First-principles data

crystal & space group & system & functional & remark & E$_{surf}$ [J m-2] \\
\hline
TiPd3 & I4/mmm & (100) surface, 3.9 Å film & GGA-PBEsol & - & 2.10 \\
RhPdAs & P4/nmm, tetragonal & (100)-oriented surface, film thickness 7.7 Å & r2SCAN+D3(BJ)-ATM & - & 1.59 \\
In$_{2}$TeMoO$_{8}$ & Cmmm, orthorhombic & (010)-oriented surface, film thickness 6.9 Å & r2SCAN+D3(BJ)-ATM & - & 0.45 \\
WV2IrO8 & Imm2 & (010) surface, 9.9 Å film & r²SCAN & - & 0.96 \\
Rb$_{2}$KOCl & Cmcm, orthorhombic & (110)-oriented surface, film thickness 3.9 Å & r²SCAN & - & 0.28 \\
LaYSeS & R3m, rhombohedral & (11$\bar{2}$0)-oriented surface, film thickness 16.1 Å & HSE & doubtful: it includes the strain energy of another functional's geometry & 1.01 \\
cotunnite hafnium oxide & Pnma, orthorhombic & (010)-oriented surface, film thickness 6.6 Å & r²SCAN & - & 0.99 \\
TaRh$_{2}$Al & P4/mmm, tetragonal & (110)-oriented surface, film thickness 10.2 Å & DFT-LDA & doubtful: it includes the strain energy of another functional's geometry & 2.75 \\
MgFe$_{2}$ & P6$_{3}$/mmc, hexagonal & (10$\bar{1}$0)-oriented surface, film thickness 8.3 Å & PET-OMat-S (machine-learned potential) & - & 1.45 \\
Pt$_{5}$Al & Cmmm, orthorhombic & (010)-oriented surface, film thickness 11.7 Å & BEEF-vdW & - & 1.65 \\
TiCoNi$_{4}$Al$_{4}$ & Cm, monoclinic & (010)-oriented surface, film thickness 6.1 Å & mBEEF & doubtful: it includes the strain energy of another functional's geometry & 1.92 \\
Ti$_{6}$AuGa$_{5}$ & Immm, orthorhombic & (001)-oriented surface, film thickness 5.9 Å & GGA-PBEsol & - & 1.76 \\
ZrSbSe & Immm & (100) surface, 5.6 Å film & HSE & doubtful: it includes the strain energy of another functional's geometry & 1.05 \\
KCaAs & P4/nmm, tetragonal & (100)-oriented surface, film thickness 7.6 Å & DFT-LDA & doubtful: it includes the strain energy of another functional's geometry & 0.57 \\
VZnGa$_{2}$ & I$\bar{4}$m2, tetragonal & (100)-oriented surface, film thickness 5.4 Å & DFT-LDA & doubtful: it includes the strain energy of another functional's geometry & 2.25 \\
Ta$_{4}$Mn & I4/m, tetragonal & (110)-oriented surface, film thickness 15.3 Å & PET-OMat-S (machine-learned potential) & - & 2.50 \\
BaCaTe4 & P4/nbm & (100) surface, 6.9 Å film & N12 & doubtful: it includes the strain energy of another functional's geometry & 0.33 \\
NbWMo4 & Cmm2 & (010) surface, 4.5 Å film & MACE-MPA-0 (machine-learned potential) & - & 2.54 \\
tantalum dioxide & P2$_{1}$/c, monoclinic & (001)-oriented surface, film thickness 5.1 Å & GGA-PBEsol & - & 1.03 \\
Sc$_{4}$CoCu$_{3}$ & P4/mmm, tetragonal & (110)-oriented surface, film thickness 6.7 Å & GGA-PBEsol & - & 1.50 \\
RhCu2Al3 & P4/mmm & (101) surface, 11.4 Å film & r2SCAN+SOC & doubtful: it includes the strain energy of another functional's geometry & 1.70 \\
BaSrRhGe & R3m, rhombohedral & (11$\bar{2}$0)-oriented surface, film thickness 4.3 Å & r²SCAN & - & 0.58 \\
SrCuNiP2 & I-4m2 & (100) surface, 8.0 Å film & DFT-LDA & doubtful: it includes the strain energy of another functional's geometry & 1.24 \\
LaScAl$_{2}$ & P4/mmm, tetragonal & (110)-oriented surface, film thickness 10.0 Å & r²SCAN & - & 1.02 \\
BeAs$_{2}$ & P2$_{1}$/c, monoclinic & (100)-oriented surface, film thickness 8.4 Å & HSE & - & 0.56 \\
KSmPdO$_{3}$ & C2/m, monoclinic & (100)-oriented surface, film thickness 6.3 Å & r²SCAN & doubtful: it includes the strain energy of another functional's geometry & 0.64 \\
TiVRhGa & F$\bar{4}$3m, cubic & (110)-oriented surface, film thickness 4.3 Å & MACE-MPA-0 (machine-learned potential) & - & 1.73 \\
Rh3Pt7 & C2/m & (100) surface, 13.7 Å film & HSE & doubtful: it includes the strain energy of another functional's geometry & 2.08 \\
CaMgSb & I4/mmm, tetragonal & (100)-oriented surface, film thickness 4.4 Å & HISS & doubtful: it includes the strain energy of another functional's geometry & 0.73 \\
Pb5CdS6 & P-3m1 & (10-10) surface, 10.7 Å film & r²SCAN & - & 0.43 \\
silver gallium telluride & R3m, rhombohedral & (11$\bar{2}$0)-oriented surface, film thickness 8.9 Å & HISS+SOC & doubtful: it includes the strain energy of another functional's geometry & 0.10 \\
Pt3Cu4 & C2/m & (100) surface, 10.4 Å film & EAM (force field) & - & 2.31 \\